V_O near the a-La₂O₃/a-HfO₂ interface (site in the amorphous La₂O₃ film, 3.5 Å off interface 2, CN = 4 (La)) was studied in TASK (remark: one site in one model; the glass itself may hold the carrier; includes a wider rearrangement of the stack; not converged with the cell's size; the same calculation in HSE06 missed its lab check), where its transition level above valence band of amorphous La2O3 (+1/0) equals 4.49 eV.